Computed values

RPBE gives a cluster of 5 Rh atoms on TiN(111) where the next N layer is replaced in full by NH (unreacted adsorbed state) (remark: the same calculation in r2SCAN+rVV10 missed its lab check; a lower flat form between the capping groups may have been missed; rests on an intact structure that is metastable against reacting with the surface; an idealized termination) an energy of the heaped or upright form less the flat-lying form of -1.52 eV.
r2SCAN+rVV10 predicts that Ni_2 cluster on monolayer MoS$_2$ (unreacted adsorbed state) (remark: this method missed its lab check) has an energy of the heaped or upright form less the flat-lying form of 1.69 eV.
r2SCAN+rVV10 gives W_4 on α-Al$_2$O$_3$(0001) with 15.3 μ-OH per nm² (hydroxylated surface) (unreacted adsorbed state) (remark: this method missed its lab check; may include a change of the surface itself; rests on an intact structure that is metastable against reacting with the surface; the flat form isn't level) an energy of the heaped or upright form less the flat-lying form of -0.92 eV.
RPBE gives Ag5 cluster on Ru(0001) (unreacted adsorbed state) (remark: the same calculation in r2SCAN+rVV10 missed its lab check) an energy of the heaped or upright form less the flat-lying form of 0.49 eV.